DFT results

We ran r2SCAN on a Si–H defect pair (Si_{Hf}–H_{i}) in ferroelectric orthorhombic hafnium oxide (charge -1, C1 symmetry, local vibrational mode: the 4th highest of 6, a bend or wag of H across its bond to Si) (remark: its lab check passed, but had no case like this) and found that its ²⁸Si→³⁰Si isotope shift of the harmonic frequency for the defect's Si atom is -5.1 1/cm and its harmonic wavenumber shift Δν for ¹⁸O-for-¹⁶O substitution at one oxygen atom 1.64 Å from the defect's silicon is -18.7 1/cm.
We ran r2SCAN on a C–vacancy defect pair (C_{Si}–Vac_{Si}) in diamond cubic silicon (No. 227) (charge +1, C3v symmetry, local vibrational mode: the only one, 2-fold degenerate) and found that its change in harmonic wavenumber when the defect's carbon-12 atom is replaced by carbon-13 is -22.5 1/cm.
When Ti on Si's site next to interstitial C in 4H-SiC (P63mc) (4H polytype, charge -2, Cs symmetry, local vibrational mode: the highest of 2, mainly a stretch of C-C) is calculated with r2SCAN, the change in harmonic wavenumber when the defect's carbon-12 atom is replaced by carbon-13 is -23.3 1/cm and the harmonic isotope shift ν(¹³C) − ν(¹²C) for one C neighbor 1.46 Å from the defect's C is -24.2 1/cm.
When a N–Si defect pair (N_{O}–Si_{Ga}) in monoclinic IGZO (No. 10) (Ga and Zn ordered in rows, charge 0, C1 symmetry, local vibrational mode: the 3rd highest of 4, mainly a stretch of O-Si) is calculated with r2SCAN (remark: its lab check passed, but had no case like this), the ²⁸Si→³⁰Si isotope shift of the harmonic frequency for the defect's Si atom is -4.5 1/cm, the Δω_harm (¹⁴N → ¹⁵N at the defect N) is -0.9 1/cm and the harmonic wavenumber shift Δν for ¹⁸O-for-¹⁶O substitution at one oxygen atom 1.69 Å from the defect's silicon is -34.8 1/cm.
We ran r2SCAN on a C–C defect pair (C_{Si}–C_{Si}) in low quartz (silica) (charge +1, C1 symmetry, local vibrational mode: the highest of 5, mainly a stretch of O-C) (remark: its lab check passed, but had no case like this) and found that its ¹²C→¹³C isotope shift of the harmonic frequency with both defect C atoms substituted is -44.5 1/cm and its harmonic wavenumber shift Δν for ¹⁸O-for-¹⁶O substitution at one oxygen atom 1.20 Å from the defect's carbon is -33.4 1/cm.
When an Y–H defect pair (Y_{Al}–H_{i}) in α-alumina (No. 167) (charge -1, C3 symmetry, local vibrational mode: the 2nd highest of 2, a bend or wag of H across its bonds to Al and Y, 2-fold degenerate) is calculated with r2SCAN, the harmonic frequency shift on replacing the defect's hydrogen with deuterium is -306.2 1/cm and the harmonic frequency ratio r = ω(H)/ω(D) for deuterium substitution of the defect's hydrogen is 1.337.
We ran r2SCAN on a S–H defect pair (S_{N}–H_{i}) in α-gallium nitride (charge 0, Cs symmetry, local vibrational mode: the highest of 3, mainly a stretch of Ga-H) and found that its harmonic frequency shift on replacing the defect's hydrogen with deuterium is -540.0 1/cm and its harmonic frequency ratio r = ω(H)/ω(D) for deuterium substitution of the defect's hydrogen is 1.402.